DFT results

At the PBEsol level, a sheet of WAsBr shows a frequency of the lowest Γ-point optical mode (negative values denote imaginary frequencies) of 141.6 1/cm.
At the GFN1-xTB (tight binding) level, In3PAs2 (I-4m2) (-1.5% biaxial strain in the (001) plane) shows a frequency of the lowest Γ-point optical mode (negative values denote imaginary frequencies) of 19.18 1/cm.
At the r²SCAN+D3(BJ) level, tetragonal Ti₂CS₂ (I4/mmm, no. 139) shows an atomic volume of 17.5 A^3/atom.
According to optB88-vdW, 1T-PtS2 (P-3m1) has a bulk modulus K of 54 GPa.